BEEF-vdW on rev-vdW-DF2 geometries predicts that an ordered monolayer of the thiol C18H38S (R-SH → RS* + ½ H2, R = octadecyl) on bare Ni(111) (3.85 molecules per nm², 1 per cell) (remark: not checked against measurements; uncertain by about 0.2 μB) has a change in the ferromagnetic slab's spin magnetic moment on monolayer formation of -0.4 μB per molecule.